(110)-oriented zinc-blende ZnS surface [F-43m], 11.4 Å film by PBEsol -> surface energy σ 0.53 J m⁻²
(001)-oriented ordered PbSe0.5Te0.5 surface [P-1], 7.3 Å film by PET-OMat-S (machine-learned potential) -> surface energy σ 0.33 J m⁻²
(11-20)-oriented CaGa2Sb2 surface [R-3m], 6.5 Å film by PET-MAD-S 1.6 (machine-learned potential) -> surface energy σ 0.77 J m⁻²
(001)-oriented magnesium acetylide surface [I4/mmm], 5.6 Å film by PBEsol (remark: doubtful: it includes the strain energy of another functional's geometry) -> surface energy σ 1.20 J m⁻²